RbFe(SO4)2 (P-3) was studied in r2SCAN meta-GGA, where its calculated least direct gap equals 2.06 eV.

rhombohedral Li₅AgAs₂ (R3m, No. 160) was studied in HSE06 hybrid DFT, where its calculated least direct gap equals 1.36 eV.

CuNiO(SO4) (C2/c) was studied in r²SCANh, where its calculated least direct gap equals 2.76 eV and its density equals 4.52 g/cm³.

Within HSE06 hybrid DFT, monoclinic Ba₅As₂Te₂ (C2/m, No. 12) is found to have a calculated least direct gap of 1.61 eV.

Within r²SCAN+rVV10, rhombohedral lithium yttrium iodide (R3̄, No. 148) is found to have a calculated least direct gap of 3.69 eV.

Within r²SCAN+U, KAgNiF5 (Pmmm) is found to have a calculated least direct gap of 1.17 eV.

LuAP (LuAP) was studied in HSE06 hybrid DFT, where its calculated least direct gap equals 7.76 eV.

Within r2SCAN meta-GGA, hexagonal Ba₂CuReO₆ (P6₃mc, No. 186) (ISPIN = 1) is found to have a calculated least direct gap of 0.90 eV.

Co2OCl2 (Fddd) was studied in r²SCAN+U, where its calculated least direct gap equals 2.88 eV.

Within HSE06 hybrid DFT, monoclinic LiAlSi₂O₆ (C2, No. 5) is found to have a calculated least direct gap of 7.22 eV.

Within HSE06 hybrid DFT, orthorhombic Lu₃O₄Cl (Cmcm, No. 63) is found to have a calculated least direct gap of 5.63 eV.

trigonal PbBi₂O₆ (P3̄1m, No. 162) was studied in HSE06 hybrid DFT, where its calculated least direct gap equals 1.81 eV.